PBEsol predicts that an In-for-Mg substitution in half-Heusler MgNiSb (substitution level 1/8) has a substitution energy of 0.52 eV. optB88-vdW gives Pb substituting for Nb in Nb2C (space group P-3m1) (1 in 18) (remark: doubtful: it includes the strain energy of another functional's geometry) a substitution energy of 3.74 eV. r2SCAN gives Re substituting for Zr in ZrV2O7 (space group Pa-3) (1 in 4) (remark: doubtful) a substitution energy of 6.84 eV. HSE06 predicts that a P-for-N substitution in CuNO₃ (space group R3̄c) (substitution level 1/8) (remark: doubtful: it includes the strain energy of another functional's geometry) has a substitution energy of -5.64 eV. MACE-MPA-0 (machine-learned potential) predicts that a Pt-for-Ni substitution in Rh₇Ni₂ (space group P3̄1m) (substitution level 1/6) has a substitution energy of -0.30 eV. HSE06+D3(BJ) gives Cl substituting for S (site 2 of 6) in NbW3S6Te2 (space group P3m1) (1 in 18) a substitution energy of 0.53 eV. vdW-DF2 predicts that a Zn-for-Ga substitution in Ba₂InGaO₅ (space group Ima2) (substitution level 1/4) (remark: doubtful: it includes the strain energy of another functional's geometry) has a substitution energy of 2.25 eV. HSE06 gives a Ca-for-Ba substitution in cubic BaNbO₃ (substitution level 1/8) (remark: doubtful: it includes the strain energy of another functional's geometry) a substitution energy of 0.68 eV. TM gives a Ni-for-Sb substitution (3-fold site) in Sb₄Te₃ (space group R3̄m) (substitution level 1/16) (remark: doubtful: it includes the strain energy of another functional's geometry) a substitution energy of 1.01 eV. optB88-vdW gives a Sb-for-Ta substitution in Ta₂Pt₃S₂Se₈ (space group P1̄) (substitution level 1/4) (remark: doubtful: it includes the strain energy of another functional's geometry) a substitution energy of 2.49 eV. r2SCAN gives As substituting for N in Sc3AlN2 (space group P63/mmc) (1 in 16) a substitution energy of 4.20 eV. SevenNet-0 (machine-learned potential) gives a Zn-for-Ga substitution in YPt₄GaAl₂ (space group R3̄m) (substitution level 1/4) a substitution energy of -0.06 eV. vdW-DF3-opt2 predicts that an Au-for-Sn substitution in Ni₃Sn (space group P6₃/mmc) (substitution level 1/6) has a substitution energy of 1.12 eV. PBEsol predicts that a B-for-C substitution (site 3 of 3) in Hf₃Zr₂C₃N₂ (space group Cm) (substitution level 1/9) has a substitution energy of 1.07 eV. MACE-MPA-0 (machine-learned potential) gives a Ta-for-Yb substitution in YbAu₂ (space group I4/mmm) (substitution level 1/9) a substitution energy of 3.02 eV. r2SCAN gives an Ag-for-Ta substitution in TaSi₂ (space group P3₁12) (substitution level 1/9) a substitution energy of 4.17 eV.